gaseous CoCl(tmeda) (name: chloro(tetramethylethylenediamine)cobalt) was studied in PBE0-D3(BJ)//ωB97X-D3(BJ) (remark: not checked against measurements), where its vertical ionization energy equals 5.52 eV and its adiabatic ionization energy equals 5.35 eV.
gaseous AlCl2Br (name: bromodichloroaluminium) was studied in B2GP-PLYP-D3(BJ)//ωB97X-D3(BJ), where its vertical ionization energy equals 11.31 eV and its adiabatic ionization energy equals 10.86 eV.
Within ωB97M-V//ωB97X-D3(BJ), gaseous Ta(O)Me2 (name: dimethyloxotantalum) (remark: not checked against measurements) is found to have a vertical ionization energy of 7.78 eV, an adiabatic ionization energy of 7.33 eV, a vertical electron affinity of 0.87 eV, an adiabatic electron affinity of 1.07 eV and an anion vertical detachment energy of 1.20 eV.
Within B2GP-PLYP-D3(BJ)//ωB97X-D3(BJ), gaseous BCl3(PH3) (name: trichloro(phosphine)boron) (remark: not checked against measurements) is found to have a vertical ionization energy of 10.39 eV, an adiabatic electron affinity of 0.52 eV and an anion vertical detachment energy of 1.93 eV.
gaseous BCl(OH) (name: chloro(hydroxo)boron) was studied in ωB97M-V//ωB97X-D3(BJ) (remark: not checked against measurements), where its vertical ionization energy equals 8.56 eV, its adiabatic ionization energy equals 6.92 eV, its vertical electron affinity equals 0.54 eV, its adiabatic electron affinity (the anion is in loosely held pieces) equals 2.08 eV and its anion vertical detachment energy (the anion is in loosely held pieces) equals 4.77 eV.
Within PBE0-D3(BJ)//ωB97X-D3(BJ), gaseous GeMe3(O2CH) (name: (formato)trimethylgermane) (remark: not checked against measurements) is found to have a vertical ionization energy of 9.99 eV and an adiabatic ionization energy of 9.03 eV.
gaseous SnH(SiH3) (name: hydrido(silyl)tin) was studied in PBE0-D3(BJ)//ωB97X-D3(BJ) (remark: not checked against measurements), where its vertical ionization energy equals 8.33 eV, its adiabatic ionization energy (the cation is rearranged) equals 7.38 eV, its vertical electron affinity equals 1.52 eV, its adiabatic electron affinity equals 1.63 eV and its anion vertical detachment energy equals 1.67 eV.
gaseous CH2FBr (name: bromofluoromethane) was studied in CCSD(T)//ωB97X-D3(BJ), where its vertical ionization energy equals 10.96 eV and its adiabatic ionization energy equals 10.81 eV.
gaseous ZrMeCl3 (name: trichloro(methyl)zirconium) was studied in ωB97M-V//ωB97X-D3(BJ) (remark: not checked against measurements), where its vertical ionization energy equals 10.62 eV, its adiabatic ionization energy equals 9.66 eV, its vertical electron affinity equals 0.70 eV, its adiabatic electron affinity equals 1.27 eV and its anion vertical detachment energy equals 1.88 eV.
Within CCSD(T)//ωB97X-D3(BJ), gaseous GeH2F2 (name: difluorogermane) is found to have a vertical ionization energy of 13.09 eV.
Within PBE0-D3(BJ)//ωB97X-D3(BJ), gaseous GaMeI (name: iodo(methyl)gallium) (remark: not checked against measurements) is found to have a vertical ionization energy of 7.69 eV, an adiabatic ionization energy of 6.72 eV and an adiabatic electron affinity of 1.99 eV.
Within ωB97M-V//ωB97X-D3(BJ), gaseous SnCl3(NHtBu) (name: (tert-butylamido)trichlorotin) (remark: not checked against measurements) is found to have a vertical ionization energy of 9.36 eV, a vertical electron affinity of 0.45 eV, an adiabatic electron affinity of 1.91 eV and an anion vertical detachment energy of 3.33 eV.
Within CCSD(T)//ωB97X-D3(BJ), gaseous ZnMeF (name: fluoro(methyl)zinc) is found to have a vertical ionization energy of 11.39 eV.
Within B2GP-PLYP-D3(BJ)//ωB97X-D3(BJ), gaseous RhOBr (name: bromooxorhodium) (remark: not checked against measurements) is found to have a vertical ionization energy of 10.14 eV, an adiabatic electron affinity of 2.84 eV and an anion vertical detachment energy of 3.26 eV.
Within PBE0-D3(BJ)//ωB97X-D3(BJ), gaseous GaHBr (name: bromohydridogallium) (remark: not checked against measurements) is found to have a vertical ionization energy of 8.48 eV, an adiabatic ionization energy of 7.43 eV, a vertical electron affinity of 1.42 eV, an adiabatic electron affinity of 1.97 eV and an anion vertical detachment energy of 2.37 eV.
gaseous Al(NEt2) (name: (diethylamido)aluminium) was studied in ωB97M-V//ωB97X-D3(BJ), where its vertical ionization energy equals 7.90 eV.
Within ωB97M-V//ωB97X-D3(BJ), gaseous AlCl(NEtMe) (name: chloro(ethylmethylamido)aluminium) (remark: not checked against measurements) is found to have a vertical ionization energy of 7.73 eV, an adiabatic ionization energy (the cation is rearranged) of 6.45 eV, a vertical electron affinity of 1.23 eV, an adiabatic electron affinity of 1.86 eV and an anion vertical detachment energy of 2.28 eV.
gaseous ZnMe(NiPr2) (name: (diisopropylamido)(methyl)zinc) was studied in ωB97M-V//ωB97X-D3(BJ) (remark: not checked against measurements), where its vertical ionization energy equals 7.28 eV and its adiabatic ionization energy equals 7.05 eV.
gaseous TaMe2 (name: dimethyltantalum) was studied in PBE0-D3(BJ)//ωB97X-D3(BJ) (remark: not checked against measurements), where its vertical ionization energy equals 6.62 eV, its adiabatic ionization energy equals 6.46 eV and its vertical electron affinity equals 0.38 eV.
gaseous PdMe2 (name: dimethylpalladium) was studied in PBE0-D3(BJ)//ωB97X-D3(BJ) (remark: not checked against measurements), where its vertical ionization energy equals 8.24 eV, its adiabatic ionization energy equals 8.15 eV, its adiabatic electron affinity equals 0.71 eV and its anion vertical detachment energy equals 2.44 eV.
Within ωB97M-V//ωB97X-D3(BJ), gaseous VH2 (name: vanadium dihydride) (remark: not checked against measurements; spin-contaminated) is found to have a vertical ionization energy of 8.27 eV.
gaseous WF5(OH) (name: pentafluoro(hydroxo)tungsten) was studied in PBE0-D3(BJ)//ωB97X-D3(BJ) (remark: not checked against measurements), where its vertical ionization energy equals 13.56 eV, its adiabatic ionization energy equals 11.83 eV, its vertical electron affinity equals 2.00 eV, its adiabatic electron affinity equals 2.60 eV and its anion vertical detachment energy equals 3.32 eV.
Within ωB97M-V//ωB97X-D3(BJ), gaseous CH2tBu (name: neopentyl radical) (remark: not checked against measurements) is found to have a vertical ionization energy of 8.09 eV, an adiabatic ionization energy (the cation is rearranged) of 6.37 eV and an anion vertical detachment energy of 0.55 eV.
Within B2GP-PLYP-D3(BJ)//ωB97X-D3(BJ), gaseous P(CF3)3 (name: tris(trifluoromethyl)phosphine) is found to have a vertical ionization energy of 11.57 eV.
gaseous TaCl5(SMe2) (name: pentachloro(dimethyl sulfide)tantalum) was studied in B2GP-PLYP-D3(BJ)//ωB97X-D3(BJ) (remark: not checked against measurements), where its vertical ionization energy equals 10.00 eV, its vertical electron affinity equals 1.89 eV, its adiabatic electron affinity equals 2.22 eV and its anion vertical detachment energy equals 2.49 eV.
Within CCSD(T)//ωB97X-D3(BJ), gaseous GeHFCl2 (name: dichlorofluorogermane) is found to have a vertical ionization energy of 12.22 eV.
gaseous Zr(vinyl)Cl3 (name: trichloro(vinyl)zirconium) was studied in PBE0-D3(BJ)//ωB97X-D3(BJ) (remark: not checked against measurements), where its vertical ionization energy equals 10.30 eV, its adiabatic ionization energy equals 9.26 eV, its vertical electron affinity equals 0.75 eV, its adiabatic electron affinity equals 1.36 eV and its anion vertical detachment energy equals 1.77 eV.
gaseous IrF2(NH2) (name: amidodifluoroiridium) was studied in ωB97M-V//ωB97X-D3(BJ) (remark: not checked against measurements), where its vertical ionization energy equals 9.16 eV, its adiabatic ionization energy equals 9.03 eV, its vertical electron affinity equals 0.95 eV, its adiabatic electron affinity equals 2.12 eV and its anion vertical detachment energy equals 2.67 eV.
gaseous Sb(OMe)2 (name: dimethoxoantimony) was studied in PBE0-D3(BJ)//ωB97X-D3(BJ) (remark: not checked against measurements), where its vertical ionization energy equals 7.63 eV, its adiabatic ionization energy equals 7.01 eV, its vertical electron affinity equals 0.88 eV, its adiabatic electron affinity equals 1.14 eV and its anion vertical detachment energy equals 1.25 eV.
Within r2SCAN-D4//ωB97X-D3(BJ), gaseous InMe2Ph (name: dimethyl(phenyl)indium) (remark: not checked against measurements) is found to have a vertical ionization energy of 8.38 eV, an adiabatic ionization energy of 7.76 eV, an adiabatic electron affinity of 0.60 eV and an anion vertical detachment energy of 1.28 eV.
Within PBE0-D3(BJ)//ωB97X-D3(BJ), gaseous SbBr2(NH2) (name: amidodibromoantimony) (remark: not checked against measurements) is found to have a vertical ionization energy of 9.59 eV, an adiabatic ionization energy of 9.05 eV, a vertical electron affinity of 0.39 eV, an adiabatic electron affinity of 1.82 eV and an anion vertical detachment energy of 2.91 eV.
Within B2GP-PLYP-D3(BJ)//ωB97X-D3(BJ), gaseous MnI(CO)2 (name: dicarbonyliodomanganese) (remark: not checked against measurements; spin-contaminated) is found to have a vertical ionization energy of 7.15 eV, an adiabatic ionization energy of 6.67 eV and an adiabatic electron affinity of 1.64 eV.